Simulation summary

* tetragonal CrSr3O5 [P4/ncc]: r²SCAN mean atomic volume 15 Å3/atom
* BeZn2 [P4/mmm]: OFR2 mean atomic volume 13 Å3/atom